According to DFT (PBEsol), cubic TaFe2 in Fd-3m (with the lattice vectors of ZrFe2) has a magnetization M of 0.95 μ_B/atom.